First-principles data

Calculations on C_N in InGaNAs (Pmc21) (1-in-8 replacement) with DFT-r2SCAN yield a lattice constant a of 3.758 Å, a lattice constant b of 6.620 Å, a lattice constant c of 6.028 Å, a mean distance from the doped site to its 4 nearest neighbours of 2.086 Å and a change in volume per atom of 0.386 %.

Calculations on the (001) surface of wilkmanite (Ni3Se4) (C2/m) (5.3 Å film) with PET-OMAD-S (machine-learned potential) yield a surface energy of 0.82 J/m².

Calculations on the (110) surface plane of RuFeIr4 (Pmmm) (slab thickness = 6.5 Å) with DFT-r2SCAN yield a net magnetic moment of 0.49 μB per atom.

Calculations on the (001) surface plane of tin sesquiselenide (Sn2Se3) (Pnma) (slab thickness = 14.3 Å) with r²SCAN+rVV10 (remark: doubtful: it includes the strain energy of another functional's geometry) yield a surface energy of 0.20 J/m².

Calculations on the (100) surface plane of FeCo4 (I4/m) (slab thickness = 9.4 Å) with DFT-HSE06 yield a computed band gap of 0.00 eV.

With vdW-DF3-opt2, we obtain for Sr2AuN (R3m) a mean electron effective mass of 0.17 electron masses.

With DFT-r2SCAN, we obtain for the (11-20) surface plane of CoAs2O6 (P-31m) (slab thickness = 9.6 Å) (remark: not the ground state) a net magnetic moment of 0.33 μB per atom.

With r²SCAN+D3(BJ), we obtain for neutral v_Hf in Hf2Sn3S10 (P-3m1) (45-atom simulation cell) a mean outward shift of the defect site's first shell of neighbours of -0.227 Å and a largest shift of a host atom of 0.915 Å.

Calculations on ZrTi3Mo4Ge4 (Pm) with PET-OMat-S (machine-learned potential) yield a transverse speed of sound in a polycrystal of 3.456 km/s and an elastic Debye temperature of 450.6 K.

Calculations on Sn_Ni (site 1 of 2) in MgNi2IrO6 (R3) (1-in-8 replacement) with DFT-PBEsol yield a substitution energy of -1.70 eV.

Calculations on As substituting for Te (3-fold site) in BaScAuTe3 (Cmcm) (1 in 18) with DFT-HSE06 (remark: doubtful: the run may have ended in a false, metastable or unconverged electronic or spin state) yield a computed widest gap near the Fermi level of 0.829 eV and a computed gap between filled and empty levels of 0.000 eV.

With DFT-PBEsol, we obtain for the (110) surface plane of Hf2Se3 (P21/m) (slab thickness = 12.7 Å) (remark: doubtful: the cell's symmetry or starting geometry may have kept it from a lower structure) a work function of 3.44 eV.

With DFT-PBEsol, we obtain for W substituting for Mo in ZrNbMo (Imma) (8.33% W) a density of states within about 0.4 eV of the Fermi level of 1.039 states/eV per atom.

With DFT-r2SCAN, we obtain for neutral v_Pd (12-fold site) in Pd5HgSe (P4/mmm) (28-atom simulation cell) a density of states within about 0.4 eV of the Fermi level of 0.386 states/eV per atom.

Calculations on neutral v_N (next to 3 Al and 1 Nb) in Nb3AlC2N2 (P3m1) (32-atom simulation cell) with DFT-HSE06 yield a density of states within about 0.4 eV of the Fermi level of 0.345 states/eV per atom.

With DFT-HSE06, we obtain for the (100) surface plane of Ir3Co (Imm2) (slab thickness = 6.7 Å) a density of states within about 0.2 eV of the Fermi level of 0.451 states/eV per atom, a spin polarisation near the Fermi level of -13.25 % and a largest spin moment on one atom of 2.478 μB.

With r²SCAN+rVV10, we obtain for the (11-20) surface of Sc2SiS (R-3m) (3.7 Å film) a surface energy of 1.36 J/m².

With DFT-PBEsol, we obtain for the (10-10) surface plane of PbCdSe2 (P63mc) (slab thickness = 3.7 Å) a surface energy of 0.28 J/m².

With DFT-HSE06, we obtain for a neutral Ag-on-Pt antisite (next to 3 Ag and 9 Pt) in Pt3Ag (C2/m) (36-atom cell, Ag-rich) (remark: doubtful: it includes the strain energy of another functional's geometry) a formation energy of 0.26 eV.

With DFT-r2SCAN, we obtain for neutral v_Ru (site 3 of 3) in Ru3CuAl4 (P4/mmm) (32-atom simulation cell) a density of states within about 0.4 eV of the Fermi level of 0.340 states/eV per atom.

Calculations on a neutral Si vacancy in Ba3SiCl2 (Immm) (30-atom cell, from the pure elements) with DFT-r2SCAN yield a formation energy of 1.47 eV.

With optB88-vdW, we obtain for Ca3Pd2As4 (C2/m) a density of states within about 0.2 eV of the Fermi level of 0.333 states/eV per atom.

Calculations on a two-dimensional structure of In2Sb4Se4Te5 (Cm) (1 layer thick) with rVV10 (remark: doubtful) yield an electron affinity of 4.96 eV.

Calculations on CsO3Br (R3m) with HISS+SOC yield a computed band gap of 6.57 eV.